DFT results

* rock-salt MgSe: HSE06+BSE refractive index n at 589 nm with electron-hole interaction 2.781; vs observed: refractive index = 2.44 (rock salt, at 589 nm)
* LiInO$_2$ (I$\bar{4}$2d, #122): HSE06+BSE refractive index n at 589 nm with electron-hole interaction 2.240
* LiZn$_2$GaS$_4$ (I$\bar{4}$2m, #121): HSE06+BSE refractive index n at 589 nm with electron-hole interaction 2.468
* Mg2SiO4 (Fd-3m), +1% biaxial strain in the (110) plane: HSE06+BSE refractive index n at 589 nm with electron-hole interaction 1.746; vs observed: unstrained Mg2SiO4 (forsterite): refractive index = 1.67 (at 589 nm, single value for birefringent crystal)
* SrSi$_4$O$_9$ (C2, #5): G0W0+BSE refractive index n at 589 nm with electron-hole interaction 1.733
* Na$_2$H$_6$GeO$_6$ (R$\bar{3}$, #148): HSE06+BSE refractive index n at 589 nm with electron-hole interaction 1.736
* MnZnS$_2$ (P$\bar{4}$m2, #115): HSE06+BSE refractive index n at 589 nm with electron-hole interaction 2.708
* alpha-SrSiO$_3$ (C2/c, #15), ε$_{biax}$ = +2.4% in the (001) plane: G0W0+BSE refractive index n at 589 nm with electron-hole interaction 1.674; vs observed: unstrained SrSiO3 (C2/c): refractive index = 1.637 (at 589 nm, along c)